First-principles data

[r2SCAN meta-GGA] Ga₂NbTa₂ (P4/mbm), (100) slab, 10.3 Å thick: work function = 4.4 eV
[r2SCAN meta-GGA] NaLiS2 (I-4m2): energy of mixing from LiS and NaS in the I4/mmm structure = 51.78 meV/atom
[DFT (PBEsol)] Pd₃FeTi₄ (P4/mmm): volume = 14 Å³/atom
[PET-MAD-S 1.6 (machine-learned potential)] Ca2Pt3CuGa4 (P-4m2), Au substituting for Cu, 1 in 4: substitution energy = -0.5 eV